Calculated properties

vanadium trialuminide (VAl$_{3}$) (space group I4/mmm), (103) facet, outer planes as cut: Al/Al/Al/V at depths of 0.0/0.6/1.1/1.7 Å, axes: 3.8 × 3.8 × 8.3 Å / RPBE//rev-vdW-DF2 (remark: not checked against measurements) / surface energy (at mid-range chemical potentials): 1.53 J/m2
am-SiO$_{2}$ with a surface F concentration of 4.1 at./nm², C atom (in CH3AlCl; bonded to 3 H and Al) of reacted AlMe2Cl (split into CH3AlCl (on O) and CH3 (on Si)), coverage 0.69 per nm² / r²SCAN+rVV10 (remark: one small patch, and a learned potential made the glass; the surface is metastable, as it has a lower form; other products may be lower) / bond length C-H: 1.09 Å / bond length C-Al: 1.93 Å / height above the adsorbate-free surface's top heavy atom: 0.8 Å
SiH$_{3}$Cl(ads) → SiH$_{3}$(ads) + Cl(ads) on MoSi$_{2}$(112) (tetragonal, Si termination, O precoverage 12.1 nm⁻²), 1.24 nm² cell / harmonic transition-state theory on r²SCAN+rVV10//rev-vdW-DF2 (remark: the same calculation in rev-vdW-DF2 missed its lab check on clean surfaces' barriers; the surface itself rearranges; the layer has a lower arrangement that the search missed; may include a further rebuilding of the surface) / log10 of the forward rate constant in s⁻¹ (200 °C): -1.4 / log10 of the forward rate constant in s⁻¹ (300 °C): 1.0 / log10 of the forward rate constant in s⁻¹ (400 °C): 2.7 / log10 of the backward rate constant in s⁻¹ (300 °C, per site at unit coverages): 0.5
monoclinic hafnium oxide (space group P2$_{1}$/c), Co in an interstitial position (Co$_\text{i}$), net spin 2 μB at charge +1 and 1 μB at charge 0, in a metastable form at charge +1 / DD-r²SCAN (remark: the host also self-traps holes; such values missed their lab check) / vertical emission energy if radiative (hole capture at charge 0): 3.76 eV / vertical photoionization energy (hole release from charge +1): 6.53 eV
ruthenium aluminide (RuAl) (space group Pm$\bar{3}$m), bound Cl–vacancy pair, with the vacancy on the Ru site,, Cl next to 8 Al and 3 Ru / r2SCAN / shortest Cl-Al distance: 2.42 Å / shortest Cl-Ru distance: 2.64 Å / distance of Cl from the nearest ideal Ru site (a vacated one): 0.46 Å
clean Ru(0001), reaction [C11H19O2]* + Ru(tmm)(CO)3 → [C11H19O2]Ru(tmm)(CO)2* + CO (Ru(tmm)(CO)3 = tricarbonyl(trimethylenemethane)ruthenium) at a full inhibitor layer of 2,2,6,6-tetramethyl-3,5-heptanedione (enol) (bound by Hthd → C11H19O2* + ½ H2; 1.9 per nm²), 1.57 nm² cell, gas at 10 Pa / transition-state theory on optB88-vdW//r²SCAN+rVV10 (remark: not checked against measurements; an unconfirmed saddle; with estimated vibrations) / log10 of the rate constant of the reaction from the adsorbed state in s⁻¹ (250 °C): -5.5
reaction SrF(g) → Sr(g) + F(g) / PBE0-D3(BJ)//ωB97X-D3(BJ) (remark: not checked against measurements) / bond dissociation energy at 0 K: 5.53 eV
O_i in a-In-Ga-Zn-O (In:Ga:Zn = 10:1:1), at a site where it rests at charge 0 as a peroxide ion, with O bonded to Zn at 2.10 Å, In at 2.28 Å, and O bonded to In at 2.18 Å, In at 2.19 Å, In at 2.37 Å / r2SCAN (remark: a learned potential made the glass; not checked against measurements, and a related check on crystals missed; a single hole may be bound too weakly; one site in one model; includes a lasting rearrangement of the glass) / effective correlation energy U: -0.55 eV